Task: estimate the r²SCAN result for the point defect As_{N} in wurtzite aluminium nitride (charge state +2, 2 unpaired electrons) (remark: rough, as its electronic state depends on the k-points).
Answer: nearest-neighbor As–Al distance 2.30 Å, As–Al stretching force constant for the nearest Al atom 9.5 eV/Å², 2nd shortest As-Al interatomic distance around As 2.32 Å, As–Al stretching force constant for the 2nd nearest Al atom 8.1 eV/Å², d(As–Al) for the 3rd nearest Al atom 2.38 Å and As–Al stretching force constant for the 3rd nearest Al atom 7.0 eV/Å²

Q: What does r²SCAN give for the point defect As_{P} in zinc blende aluminum monophosphide (neutral charge state)?
A: The d(As–Al) for the 4 closest Al atoms is 2.43 Å and the spring constant along the As–Al axis for each of the 4 nearest Al atoms is 6.4 eV/Å².